Within ωB97M-V with measured sublimation enthalpies and rev-vdW-DF2's formation energy of the solid, the reaction 3 Ni(dmap)2(g) + 1/2 [AlCl3]2(g) + 3/2 H2(g) → Ni3Al(s) + 3 Hdmap(g) + 3 CH3N(CH3)CH2C(CH3)O(g) + 3 HCl(g) (Hdmap: 1-dimethylamino-2-propanol, dmap: 1-dimethylamino-2-propoxide) (remark: this method missed its lab check) is found to have a reaction enthalpy at 298 K of 1.77 eV.
Within r2SCAN ΔSCF on r2SCAN+rVV10 geometries, a C atom (bonded to 3 C and O) of intact adsorbed tBuOH on bare Mo(110) (coverage 0.89 per nm²) (remark: not checked against measurements) is found to have a core-level C 1s binding-energy shift (relative to C bonded to O and 3 C in gaseous tBuOH, after adding the adsorbate-free surface's work function) of -0.44 eV, an initial-state part of the C 1s shift (relative to C bonded to O and 3 C in gaseous tBuOH, after adding the adsorbate-free surface's work function) of 2.03 eV and a final-state (screening) part of the C 1s shift (relative to C bonded to O and 3 C in gaseous tBuOH, after adding the adsorbate-free surface's work function) of -2.47 eV.